[RPBE//rev-vdW-DF2] CO on Rh(211), supercell area of 1.07 nm²: coverage-averaged adsorption energy at 14.1/nm², per adsorbate, negative when stable = -0.97 eV, coverage-averaged adsorption energy at 15.0/nm², per adsorbate, negative when stable = -0.84 eV
[DFT (PBEsol)] Au (Fm-3m), B migration by the interstitial mechanism, path: the lowest for long-range travel (remark: this method missed its lab check): migration volume (positive if pressure raises the barrier) = 3.0 Å^3, rate of change of the diffusion barrier with equibiaxial tensile strain in the (111) plane, lowest value over orientations = -135 meV/%, strain derivative of the migration barrier for biaxial strain in the (111) plane (tensile positive), maximum over orientations = 18 meV/%, strain coefficient of the migration energy under uniaxial tension along [100] = -2 meV/%
[PBEsol ΔSCF on r2SCAN+rVV10 geometries] gaseous triethylindium (InEt3), C atom (bonded to 3 H and C; one of 3 alike), gas phase, single molecule (remark: its lab check passed, but lacked some of these elements): carbon 1s ionisation energy referred to the vacuum level and calibrated against one measured line = 290.28 eV, C 1s core-level shift with respect to C bound to 4 H atoms in gaseous CH4 = -0.56 eV
[HSE06 hybrid DFT] diamond cubic Si (Fd-3m, No. 227), B–Cr defect pair (B_Si–Cr_i), ground-state configuration in each charge state: (+1/0) charge transition level above the VBM at -1.5% hydrostatic volume change = 0.088 eV, (+1/0) charge transition level above the VBM at +1.5% hydrostatic volume change = 0.093 eV, ε(+1/0) − E_VBM at -2% (001) biaxial strain, lowest-energy orientation = 0.064 eV, CTL (+1/0) from the valence band edge at -1% strain, [110] uniaxial loading, most favourable orientation = 0.034 eV, CTL (+1/0) from the valence band edge at +1% strain, [110] uniaxial loading, most favourable orientation = 0.071 eV
[ωB97X-D3(BJ)] addition channel of the gas-phase MoO2Br2 + NH3 reaction leading to MoO(NH2)(OH)Br2: partial charge on the product's molybdenum atom (Hirshfeld scheme) = 0.84 e
[a mean-field microkinetic model on optB88-vdW//rev-vdW-DF2 (worse than guessing on published processes)] thermal atomic layer deposition of Ir on Ir(111) using IrCl(CO)3, O2 and NH3, pulsed in that order, doses: 10 Pa for 2 s then 100 Pa for 10 s then 100 Pa for 10 s, with 5 s purges (remark: this model missed its lab check; the model has no sink for the precursor's carbon, so any that stays limits growth; no sign that the precursor is stable): atomic layer deposition window, upper temperature (scanned 50–400 °C) = 250 °C
[r2SCAN+rVV10] free-standing (011) slab of polar orthorhombic (Pca21) Hf0.5Zr0.5O2 with 6 cation layers, polarization along c, alternating Hf and Zr planes, 1×2 supercell, 1 O²⁻ moved from the negative to the positive surface per 75 Å² cell (remark: not checked against measurements): mean bond distance from O to its 2 nearest-neighbor cations at the surface the polarization points toward = 2.02 Å, mean Bader charge qB of μ_2-O at the surface on the positive side of the polarization = -1.29 e, mean bond distance from O to its 3 nearest-neighbor cations at the surface the polarization points toward = 2.15 Å, mean Bader charge qB of μ_3-O at the surface on the positive side of the polarization = -1.31 e
[ωB97X-D3(BJ)] reactant complex of the gas-phase reaction Al(CH3CH(CH3)O)(CH3)2 + Si(NH2)4 → Al(CH3CH(CH3)O)(CH3)(NH2) + Si(CH3)(NH2)3, singlet; second reactant: a molecular model of an amino group; surface modeled: silicon nitride: ΔS with respect to the free reactants at 298 K and 1 bar = -203.4 J/(mol K), net charge of the first reactant fragment from Hirshfeld population analysis = -0.25 e